HfZr$_3$N$_4$ (Pm-3m, #221), spin-orbit: if heavy / the Boltzmann equation for a metal (r²SCAN, scaled by Ziman's formula, with PBEsol's spin-orbit correction) / electrical resistivity due to phonon scattering at 77 K in the Ziman approximation, using r2SCAN with any correction for spin-orbit interaction 1.58 micro-ohm cm
K$_4$Cu$_3$O$_2$(BO$_3$) (P2$_1$/m, #11) / r²SCAN+U / net magnetic moment μ 0.00 Bohr magnetons per atom
ZrTc$_2$ (P6$_3$/mmc, #194) / r²SCAN / incompressibility 228 GPa
CsScO2 (Cmce) / r²SCAN+rVV10 / net magnetic moment μ 0.00 Bohr magnetons per atom
bismuth pyrotitanate (P4$_1$2$_1$2, #92) / r²SCAN+U / atomic volume 12.9 Å³/atom
SrIr$_2$Ge$_2$ (I4/mmm, #139) / r²SCAN+rVV10 / γ$_{min}$ for Γ-point modes with ω > 50 cm⁻¹ 1.02 / mode Grüneisen parameter of the highest-frequency zone-center phonon 1.73 / pressure derivative of the highest Raman-active phonon frequency 4.05 cm⁻¹ per GPa / slope of wavenumber versus pressure for the highest mode at the Brillouin zone centre 4.05 cm⁻¹ per GPa / highest zone-centre vibrational wavenumber excluding the longitudinal-optical (LO) shift 252 cm-1 / bulk modulus B under hydrostatic conditions 107 GPa
Co$_3$RhSn$_3$Ge$_3$Te$_6$ (R-3, #148), (10-11)-oriented surface, no spin / r²SCAN (remark: may be polar) / surface energy γ 0.69 J m-2
Zr2Nb2CN3 (P4mm) / r²SCAN / net magnetic moment μ 0.00 Bohr magnetons per atom
LaTe2S (Cmcm) / r²SCAN+rVV10 / transport spin polarisation P$_t$ (negative for minority spin) 0.00 % / √⟨v_F²⟩ 16.86 10⁵ m/s / minimum plasma frequency over all directions 0.23 eV / resistivity–MFP product 19.8 10⁻¹⁶ Ω m² / minimum ρλ over the transport axes 13.1 10⁻¹⁶ Ω m² / ω$_p$ (maximum over directions) 7.95 eV
cobalt rhodium oxide (Pnma, #62) / r²SCAN+U / atomic volume 10.8 Å³/atom
Cs$_6$O (I4/mmm, #139) / r²SCAN (remark: the magnetic order is undecided) / largest site-resolved magnetic moment 0.02 μ_B / μ_0M_s 0.01 T / unsigned degree of spin polarisation at E$_F$ 29 %
CaAs$_2$O$_6$ (P6$_3$/mcm, #193) / r²SCAN / optical dielectric constant calculated with r2SCAN 3.34